{"compound": "the aqueous cleavage of the Si-Si bond of Si(OH)F-Si on an edge of a ten-atom cage cut from silicon and capped with H, as on a (100) face (a cluster model of silicon) by water (helped by NH3)", "system": "3 further explicit waters, etchant at 1 mol/L, associative path", "method": "ωB97M-V/SMD//B3LYP-D4", "remark": "this method missed its lab check; the change with temperature is unreliable", "Gibbs free energy barrier at 80 °C (largest rise from the reactants or any preceding minimum) [kJ mol⁻¹]": 54.1, "log10 k (Eyring, per bond, k in s⁻¹, 80 °C, 1 M etchant)": 4.9}
{"compound": "aqueous AlCl2(H2O)-NHAl(OH)2(H2O) + HF reaction (Al–N cleavage, AlN cluster model)", "system": "3 added explicit waters, c(etchant) = 1 mol/L, via initial addition of the new group to the metal", "method": "ωB97M-V/SMD//B3LYP-D4", "remark": "this method missed its lab check; the change with temperature is unreliable; the metal has fewer neighbors than in many solids, so may react far more easily than its film; the metal may hold too few waters; ωB97M-V's barriers on metals are below measured ones; forms with a further bridge, which can be much lower, were left out", "Gibbs free energy barrier at 80 °C (largest rise from the reactants or any preceding minimum) [kJ mol⁻¹]": 63.4, "log10 k (Eyring, per bond, k in s⁻¹, 80 °C, 1 M etchant)": 3.5}
{"compound": "the aqueous cleavage of the Si-Ge bond of Si(GeH3)2(OH)-GeH3 (a cluster model of SiGe) by NH2O⁻", "system": "3 further explicit waters, etchant at 1 mol/L, associative path", "method": "ωB97M-V/SMD//B3LYP-D4", "remark": "this method missed its lab check; the change with temperature is unreliable; ωB97M-V's barriers for Ge and SiGe are far above those from measured etch rates", "Gibbs free energy barrier at 80 °C (largest rise from the reactants or any preceding minimum) [kJ mol⁻¹]": 41.3, "log10 k (Eyring, per bond, k in s⁻¹, 80 °C, 1 M etchant)": 6.8}
{"compound": "the aqueous cleavage of the Zr-O bond of Zr(OH)2F-OZr(OH)3 (a cluster model of ZrO2) by H2O2 (keeping its O-O bond)", "system": "3 further explicit waters, etchant at 1 mol/L, a path on which the metal first binds the new group", "method": "ωB97M-V/SMD//B3LYP-D4", "remark": "this method missed its lab check; the change with temperature is unreliable; the metal has fewer neighbors than in many solids, so may react far more easily than its film; the metal may hold too few waters; ωB97M-V's barriers on metals are below measured ones; forms with a further bridge, which can be much lower, were left out", "Gibbs free energy barrier at 80 °C (largest rise from the reactants or any preceding minimum) [kJ mol⁻¹]": 58.9, "log10 k (Eyring, per bond, k in s⁻¹, 80 °C, 1 M etchant)": 4.2}
{"compound": "HF-induced Ga–O cleavage of Ga(OH)2(H2O)–OZn(OH)(H2O)2 in the aqueous phase (cluster representing an oxide of In, Ga, Zn or Sn, such as IGZO or ITO)", "system": "3 added explicit waters, c(etchant) = 1 mol/L, via initial addition of the new group to the metal", "method": "ωB97M-V/SMD//B3LYP-D4", "remark": "this method missed its lab check; the change with temperature is unreliable; the metal has fewer neighbors than in many solids, so may react far more easily than its film; the metal may hold too few waters; ωB97M-V's barriers on metals are below measured ones; forms with a further bridge, which can be much lower, were left out", "Gibbs free energy barrier at 80 °C (largest rise from the reactants or any preceding minimum) [kJ mol⁻¹]": 35.1, "log10 k (Eyring, per bond, k in s⁻¹, 80 °C, 1 M etchant)": 7.7}
{"compound": "aqueous reaction in which the HO2⁻ anion oxidizes the silicon–germanium bond of the SiGe model cluster Si(GeH3)(OH)2-GeH3", "system": "6 extra explicit H2O, [etchant] = 1 M, multistep oxidation pathway", "method": "ωB97M-V/SMD//B3LYP-D4", "remark": "this method missed its lab check; the change with temperature is unreliable; ωB97M-V's barriers for Ge and SiGe are far above those from measured etch rates", "Gibbs free energy barrier at 80 °C (largest rise from the reactants or any preceding minimum) [kJ mol⁻¹]": 38.8, "log10 k (Eyring, per bond, k in s⁻¹, 80 °C, 1 M etchant)": 7.1}
{"compound": "H3O⁺-assisted cleavage of the Si–N bond by H3PO4 in water for the Si(CH3)(NH2)2-NHSiH3 cluster model of SiCN", "system": "1 M pre-complexed etchant, +3 explicit H2O, associative route", "method": "ωB97M-V/SMD//B3LYP-D4", "remark": "this method missed its lab check; the change with temperature is unreliable; probably overstates the barrier, as another protonated group would leave first; ωB97M-V's Si-N barriers are far below those from measured etch rates", "Gibbs free energy barrier at 80 °C (largest rise from the reactants or any preceding minimum) [kJ mol⁻¹]": 45.2, "decadic logarithm of the Eyring–Polanyi rate per bond in s⁻¹ at 80 °C with the pre-formed etchant complex at 1 mol dm⁻³": 6.2, "Gibbs free energy barrier at 160 °C (largest rise from the reactants or any preceding minimum) [kJ mol⁻¹]": 45.3, "decadic logarithm of the Eyring–Polanyi rate per bond in s⁻¹ at 160 °C with the pre-formed etchant complex at 1 mol dm⁻³": 7.5}
{"compound": "H3PO4-facilitated splitting of the Si–N linkage of Si(NH2)3-N(SiH3)2 (a molecular model of silicon nitride) by water in aqueous media", "system": "extra explicit waters: 3, etchant: 1 M, mechanism: associative", "method": "ωB97M-V/SMD//B3LYP-D4", "remark": "this method missed its lab check; the change with temperature is unreliable; probably overstates the barrier, as another protonated group would leave first; another of the molecules may react from a side branch more easily; ωB97M-V's Si-N barriers are far below those from measured etch rates", "Gibbs free energy barrier at 80 °C (largest rise from the reactants or any preceding minimum) [kJ mol⁻¹]": 62.9, "log10 k (Eyring, per bond, k in s⁻¹, 80 °C, 1 M etchant)": 3.6, "Gibbs free energy barrier at 160 °C (largest rise from the reactants or any preceding minimum) [kJ mol⁻¹]": 63.7, "log10 k (Eyring, per bond, k in s⁻¹, 160 °C, 1 M etchant)": 5.3}
{"compound": "oxidation of the Si–Ge bond in SiH2(OH)-GeH3 (a cluster model of SiGe) by aqueous H2O2 in the presence of NH3", "system": "stepwise oxidation by 1 molar preassociated etchant with 3 added explicit waters", "method": "ωB97M-V/SMD//B3LYP-D4", "remark": "this method missed its lab check; the change with temperature is unreliable; ωB97M-V's barriers for Ge and SiGe are far above those from measured etch rates", "Gibbs free energy barrier at 80 °C (largest rise from the reactants or any preceding minimum) [kJ mol⁻¹]": 56.1, "decadic logarithm of the Eyring–Polanyi rate per bond in s⁻¹ at 80 °C with the pre-formed etchant complex at 1 mol dm⁻³": 4.6}
{"compound": "the aqueous oxidation of the Ge-Si bond of Ge(SiH3)2(OH)-SiH3 (a cluster model of SiGe) by H2O2 with F⁻", "system": "3 further explicit waters, etchant at 1 mol/L, its parts already together, multistep oxidation", "method": "ωB97M-V/SMD//B3LYP-D4", "remark": "this method missed its lab check; the change with temperature is unreliable; ωB97M-V's barriers for Ge and SiGe are far above those from measured etch rates", "Gibbs free energy barrier at 80 °C (largest rise from the reactants or any preceding minimum) [kJ mol⁻¹]": 79.5, "decadic logarithm of the Eyring–Polanyi rate per bond in s⁻¹ at 80 °C with the pre-formed etchant complex at 1 mol dm⁻³": 1.1}
{"compound": "rupture of the Si–N linkage upon HF2⁻ attack on Si(OH)3–NHSiH3 (a molecular model of silicon nitride) in aqueous media", "system": "extra explicit waters: 6, etchant: 1 M, mechanism: associative", "method": "ωB97M-V/SMD//B3LYP-D4", "remark": "this method missed its lab check; the change with temperature is unreliable; ωB97M-V's Si-N barriers are far below those from measured etch rates", "Gibbs free energy barrier at 80 °C (largest rise from the reactants or any preceding minimum) [kJ mol⁻¹]": 65.6, "log10 k (Eyring, per bond, k in s⁻¹, 80 °C, 1 M etchant)": 3.2}
{"compound": "wet-etch step in which aqueous HF2⁻ breaks the W-O bond of the WO3 cluster model WO2(OH)-OWO2OH", "system": "3 added explicit waters, c(etchant) = 1 mol/L, via initial addition of the new group to the metal", "method": "ωB97M-V/SMD//B3LYP-D4", "remark": "this method missed its lab check; the change with temperature is unreliable; the metal has fewer neighbors than in many solids, so may react far more easily than its film; the metal may hold too few waters; ωB97M-V's barriers on metals are below measured ones; forms with a further bridge, which can be much lower, were left out", "Gibbs free energy barrier at 80 °C (largest rise from the reactants or any preceding minimum) [kJ mol⁻¹]": 52.5, "log10 k (Eyring, per bond, k in s⁻¹, 80 °C, 1 M etchant)": 5.1}
{"compound": "wet-etch step in which aqueous HF2⁻ breaks the Ti-O bond of the TiO2 cluster model Ti(OH)3-OTi(OH)3", "system": "6 added explicit waters, c(etchant) = 1 mol/L, via initial addition of the new group to the metal", "method": "ωB97M-V/SMD//B3LYP-D4", "remark": "this method missed its lab check; the change with temperature is unreliable; a lower path may exist; the metal has fewer neighbors than in many solids, so may react far more easily than its film; the metal may hold too few waters; ωB97M-V's barriers on metals are below measured ones; forms with a further bridge, which can be much lower, were left out", "Gibbs free energy barrier at 80 °C (largest rise from the reactants or any preceding minimum) [kJ mol⁻¹]": 34.2, "log10 k (Eyring, per bond, k in s⁻¹, 80 °C, 1 M etchant)": 7.8}